First-principles data

Crystal & System & Theory & Remark & Result \\
\hline
substitutional I at the Ni site 5.0 Å below the Ni/Si-terminated NiSi(010) surface & cell edges b₀ < a₀ < c₀ & rev-vdW-DF2 & this method missed its lab check on pure metals; metastable, as a structure with a displaced host atom lies lower & energy to replace nickel with iodine, using ferromagnetic solid nickel and gas-phase HI minus ½ H2 as reservoirs 6.06 eV \\
substitutional H at the Mo site 4.6 Å below the Mo/Si-terminated (110) surface of tetragonal MoSi2 & H displaced to one side of the vacant site, energy includes forming the vacancy & RPBE on rescaled rev-vdW-DF2 geometries & the same calculation in rev-vdW-DF2 missed its lab check on pure metals & substitution energy E_sub, H on Mo site, μ_H = ½ μ(H2, gas), μ_Mo = μ(bulk Mo) 4.25 eV \\